Computed values

Task: estimate the HSE06 on r²SCAN+rVV10 geometries result for a free-standing (001) film of 6 cation layers cut from tetragonal (P42/nmc) ZrO2 (indexed on a 3.6 × 3.6 × 5.2 Å cell, with 2 NH3 taken up on each face per 26 Å² cell) (remark: not checked against measurements; it may have no barrier to the lower form; sensitive to the arrangement of H; only metastable).
Answer: absolute vacuum-level difference between the two surfaces 0.00 eV and change in ionization potential relative to the bare film (from the bulk VBM, averaged over both surfaces) -3.70 eV